Computed values

LDA predicts that zinc- and silicon-codoped wurtzite AlN, with 4.17% and 4.17% of cation sites occupied, respectively (stress-free, one quasi-random Al44Zn2Si2N48 cell, uniform polarization reversal through the layered hexagonal structure) (remark: the same calculation in r2SCAN+rVV10 missed its lab check; real films switch at far lower fields) has an intrinsic Ec from the steepest slope of the path (forward) of 30.1 MV/cm and a backward intrinsic coercive field (maximum-slope estimate from the switching path) of 30.4 MV/cm.
r2SCAN+rVV10 predicts that substitutional Cr on the Mo site next to S vacancy in freestanding 2H-MoS₂ monolayer (remark: not checked against measurements) has a complex binding energy (positive if bound) for neutral defects of 0.28 eV.
GGA-PBEsol predicts that HfO₂:Ti (Pca2₁, Ti on 6.25% of cation sites) ((001) film at +1% biaxial strain, one quasi-random Hf30Ti2O64 cell) (remark: not checked against measurements) has a mean static dielectric constant at fixed strain of 26.1, an out-of-plane static relative permittivity of the film, strain-clamped of 26.3, a direction-averaged optical permittivity of 5.28, an εaa(0) at fixed strain, a being the long axis of 22.6, an ε22(0), electronic plus ionic, at fixed strain of 29.5 and a static dielectric constant parallel to the polarization axis c at constant strain of 26.3.
r2SCAN+rVV10 gives atomic Cl adsorbed on bare wurtzite ZnO(10-10) (coverage 0.75 per nm²) (remark: a self-trapped state could be lower; the gap nearly closes, so it's sensitive to the cell and method) a nonlocal dispersion contribution to the adsorption energy of -0.13 eV, a ΔZPVE upon adsorption of 0.03 eV and a top harmonic vibrational wavenumber of the adsorbate of 290 cm^-1.
GGA-PBEsol gives Zn at the Σ5 (310)[001] symmetric tilt grain boundary in fcc Rh (one solute atom per 0.91 nm²) (remark: only its sign in r2SCAN was checked against measurements) a change in ideal work of separation per segregant atom, Rice-Wang thermodynamic model, segregant remaining at its as-fractured site (negative if embrittling) of -0.19 eV.
ωB97M-V/C-PCM//B3LYP-D4 predicts that the oxidative attack of peracetic acid on the Si–Ge bond of Si(SiH₃)₂(OH)–GeH₃ (a cluster mimicking SiGe) in aqueous medium (3 further explicit waters, etchant at 1 mol/L, multistep oxidation) (remark: this method missed its lab check; ωB97M-V's barriers for Ge and SiGe are far above those from measured etch rates) has a largest free energy barrier at 25 °C measured from the reactants or any preceding minimum of 95.1 kJ/mol and a log10 of the pseudo-first-order Eyring rate constant per bond in s⁻¹ at 25 °C and 1 mol/L etchant of -3.9.
LAK on r2SCAN geometries gives an O atom (bonded to 2 In, 1 Ga and 1 Zn at 2.00 to 2.33 Å) in amorphous phase of In-Ga-Zn-O with 10:1:1 cation stoichiometry (defect-free, quenched sample 1) (remark: such values missed their lab check; a learned potential made the glass) a NQCC C_Q for ¹⁷O of 4.00 MHz.
HISS gives H-decorated O vacancy near the interface of amorphous HfO₂ on amorphous In₂O₃ (0.6 Å into the amorphous In2O3 from interface 1) (remark: one site in one model; a metastable level in HSE06; the glass itself may hold the carrier; the passivant doesn't stay bonded at the defect; the same calculation in HSE06 missed its lab check) an ε(+2/+1) − E_VBM, a-In₂O₃ of 2.06 eV.
ωB97X-D3(BJ) gives gaseous AlHI2 a dipole moment μ of 0.61 D.
r²SCAN gives layered hexagonal (held flat) GaN with Dy on 33.3% of the cation sites (stress-free, one quasi-random Ga32Dy16N48 cell) (remark: not checked against measurements) an a-axis lattice constant of 3.541 Å and a unit-cell parameter c of 4.871 Å.
ωB97M-V without VV10//ωB97X-D3(BJ) gives gaseous TiF2 (name: titanium difluoride) (remark: not checked against measurements) an electronic contribution to the mean static polarizability of 7.92 Å³.
GGA-PBEsol predicts that two layers of pseudomorphic Ru on Cu(111) (remark: the added element's arrangement is assumed) has a vacuum work function of 5.07 eV.
r2SCAN+rVV10 gives the reaction F* + aniline → NHPh* + HF on amorphous Si3N4 with 4.3 F and 4.3 NH per nm² (1.16 nm² cell) (remark: not checked against measurements; its edge-sharing tetrahedra may be unusually reactive; one patch of a glass that a learned potential made; the slab has a lower form) an E(adsorbed products) − E(separated reactants) of 0.53 eV, a reaction energy from the separated reactants to the separated products of 0.81 eV and a ΔE_des (gaseous product) of 0.27 eV.
harmonic transition-state theory on r2SCAN+rVV10//rev-vdW-DF2 gives HI_ads + O_ads -> OH_ads + I_ads on IrAl(110) (mixed Al/Ir-terminated) (remark: the same calculation in rev-vdW-DF2 missed its lab check on barriers) a log10(kf/s⁻¹) at 200 °C, per site at unit coverages of 13.0, a log10(kf/s⁻¹) at 300 °C, per site at unit coverages of 13.1, a log10(kf/s⁻¹) at 400 °C, per site at unit coverages of 13.1 and a log10 kb (s⁻¹ per site, unit coverages) at 300 °C of 0.7.
transition-state theory on rev-vdW-DF2//r2SCAN+rVV10 predicts that the reaction W(CO)6 → W(CO)5* + CO at a full inhibitor layer of (dimethylamino)trimethylsilane (bound by SiMe3(NMe2) + H* → SiC3H9* + C2H7N; 2.7 per nm²), less one molecule per cell, on amorphous Al₂O₃ surface with an OH density of 7.2 nm⁻² (1.11 nm² cell, gas at 10 Pa) (remark: not checked against measurements; one patch of a glass that a learned potential made; the slab has a lower form; with estimated vibrations) has an Arrhenius parameter Ea for the rate constant from the adsorbed state at 250 °C of 1.45 eV, a decadic logarithm of the rate coefficient in s⁻¹ for reaction out of the adsorbed state at 250 °C of -2.8, a log10 of the rate constant of the reverse reaction in s⁻¹ at 250 °C of 2.9 and a log10 of the reaction probability per surface collision at 250 °C of -15.6.
r2SCAN-D4//ωB97X-D3(BJ) gives the gas-phase dissociative electron attachment e⁻ + GeMe(OMe) → GeMe + OCH3⁻ (remark: not checked against measurements) a thermochemical onset at 0 K of 2.32 eV.
r2SCAN molecular dynamics gives one impact of a neutral 50 eV Ar atom on initially bare Si(100), with buckled dimers (p(2×2)), after adding 13.5 F per nm² (incident at 75° from the normal, on a line that passes 1.42 Å from F 0.9 Å above the top and 1.69 Å from F 0.3 Å above the top, slab at 0 K, depths below the host's highest atom, negative above it) (remark: one trajectory, not a mean) a projectile depth at 0.8 fs of -3.81 Å, a projectile depth at 5 fs of -3.64 Å, a projectile depth at 9.2 fs of -3.47 Å, a projectile depth at 13.4 fs of -3.30 Å, a projectile depth at 17.6 fs of -3.14 Å and a projectile depth at 21.8 fs of -2.99 Å.
transition-state theory on rev-vdW-DF2//r2SCAN+rVV10 predicts that the reaction Si-H* + MoOCl4 → Si-(MoOCl4·H)* on α-cristobalite SiO₂(101) with a surface Si-H density of 4.9 nm⁻² (1.63 nm² cell, gas at 10 Pa) (remark: this method missed its lab check on sticking probabilities; with estimated vibrations) has a decadic logarithm of the rate coefficient in s⁻¹ for reaction out of the adsorbed state at 250 °C of -0.2.
LAK on r2SCAN geometries gives an O atom (bonded to 3 In and 1 Zn; 3.55 Å from the defect) at an O vacancy (charge 0; the missing O was bonded to 1 In, 1 Ga and 1 Zn; nearest metals Zn at 1.6 Å, Ga at 1.9 Å, In at 1.9 Å, Ga at 2.6 Å and Ga at 3.0 Å) in amorphous InGaZnO₄ (remark: such values missed their lab check; a learned potential made the glass; the sign means little, as η is near 1) a NQCC C_Q for ¹⁷O of 2.02 MHz.
LDA on r2SCAN+rVV10 geometries gives a missing O atom at the (010) 180° domain wall of ferroelectric orthorhombic Hf₀.₅Zr₀.₅O₂ (space group Pca2₁) (with the tetragonal pattern reversed and the polar layers in register, which is locally Pbca, cations ordered in planes that alternate along c, at +1% biaxial strain across the polar axis, charge +2, defect at (0.25, 0.25, 0.25) of the non-polar parent's cell, 4-fold O site, one defect per 53 Å² of wall, wall moving with oxygen crossing the cation plane) (remark: not checked against measurements) a ΔE‡ for motion of the undefected domain wall, same area of wall of 0.783 eV.
r2SCAN+rVV10 gives SiH₂Cl₂(ads) on bare β-phase Mo₂N(001) (coverage 0.69 per nm², intact) (remark: the surface is metastable, as it has a lower form; at best metastable, as a reacted form is lower in r2SCAN+rVV10) a sum of the net atomic Bader charges over the adsorbate of 0.08 e and a Φ(with adsorbate) − Φ(without adsorbate) of -0.04 eV.
r2SCAN-D4//PBE0-D3(BJ) gives the gas-phase reaction AlH3(thf) → AlH3 + THF (thf: tetrahydrofuran) (remark: this method missed its lab check) a DH_298 (bond dissociation enthalpy) of 107.4 kJ/mol.
r²SCAN predicts that a P dopant on a Ga site in monoclinic Ga₂O₃ (charge +2, at a 4-fold site of Ga, Cs symmetry, local vibrational mode: the highest of 4) (remark: its lab check passed, but had no case like this) has a vibrational frequency in the harmonic approximation of 1006 cm^-1.
PBE0-D3(BJ) predicts that gaseous Ru(iPr-fmd)2 (iPr-fmd: N,N'-diisopropylformamidinato) has a ΔE(BS singlet − triplet) of 28.1 kJ/mol.
RPBE ΔSCF on r2SCAN+rVV10 geometries gives a surface Mo atom (bonded to 10 Mo, and to O of the adsorbate; level with the adsorbate-free surface's top heavy atom; one of 2 alike) beside reacted SOCl2 (split into S (on Mo), O (on Mo) and 2 × Cl (on Mo)) on pristine molybdenum (110) substrate (coverage 0.89 per nm²) (remark: other products may be lower) an EB(Mo 3d5/2) (EF = 0, calibrated to one experimental line) of 227.84 eV and a binding energy offset of the molybdenum 3d5/2 photoemission peak from the substrate's own peak of -0.06 eV.
GGA-PBEsol gives w-ZnO:Mg with Mg at 50% of cation sites ((0001) film at +2% biaxial strain, one quasi-random Zn24Mg24O48 cell, uniform polarization reversal through the layered hexagonal structure) a ferroelectric polarization Ps along c, half of the total reversal 2P_s of 70.7 μC/cm2.
optB88-vdW//rev-vdW-DF2 predicts that AlCl₃ [C2/m] (remark: on a k-mesh that can miss the band edges) has a computed energy gap of 5.10 eV.
r2SCAN-D4//ωB97X-D3(BJ) gives gaseous W(C2H4)(CO)4 (name: tetracarbonyl(ethylene)tungsten) (remark: not checked against measurements) a vertical ionization energy of 8.02 eV, an adiabatic ionization energy of 7.97 eV, a vertical electron affinity of 1.17 eV, an EA_adiab of 1.86 eV and a vertical electron detachment energy of the anion of 2.34 eV.
r²SCAN predicts that t-HfO₂ (space group P42/nmc) with uncompensated vacancies on 6.25% of the O sublattice (stress-free, Hf32O60 cell) (remark: not checked against measurements; the tetragonal cell is distorted, and is tetragonal only on average) has a direction-averaged optical permittivity of 5.68.
r2SCAN+rVV10 predicts that perovskite SrTiO3 ((110) film at -0.5% biaxial strain, space group Cm, pseudocubic axes a ≤ b) (remark: not checked against measurements; functionals disagree on whether it's polar; its symmetry isn't settled; omits the quantum motion that keeps real SrTiO3 non-polar) has an average polar shift of Ti in the a direction of 0.021 Å, an average b-axis polar displacement of titanium atoms of 0.022 Å and an average c-axis polar displacement of titanium atoms of 0.000 Å.
LDA predicts that layered hexagonal AlN doped with 16.7 cat% Sc, held flat (clamped to the wurtzite phase's (0001) plane at -1% biaxial strain, one quasi-random Al40Sc8N48 cell) (remark: not checked against measurements) has an a-axis lattice constant of 3.131 Å and a unit-cell parameter c of 4.428 Å.
dielectric-dependent range-separated hybrid r2SCAN predicts that N_O defect in a free-standing SnO monolayer has a thermodynamically stable charge state with the Fermi level at mid-gap of -1 e, a largest stable q (signed) of 1 e and a minimum stable defect charge q_min of -1 e.